With r2SCAN ΔSCF on r2SCAN+rVV10 geometries, we obtain for an O atom (bonded to H and C, and to Hf of the surface) of intact adsorbed MeOH on hydroxylated monoclinic ($\bar{1}$11) HfO$_{2}$ with surface densities of 2.3 × 10¹⁴ cm⁻² terminal OH, 2.3 × 10¹⁴ cm⁻² bridging OH and 2.3 × 10¹⁴ cm⁻² H$_{2}$O (coverage 0.76 per nm²) (remark: its lab check passed, but had no case like this) a core-level O 1s binding energy (from the vacuum level of the adsorbate-free surface, calibrated to one measured line) of 538.67 eV, a core-level O 1s binding-energy shift (relative to the substrate's own line) of 3.94 eV, an initial-state part of the O 1s shift (relative to the substrate's own line) of 2.36 eV and a final-state (screening) part of the O 1s shift (relative to the substrate's own line) of 1.58 eV.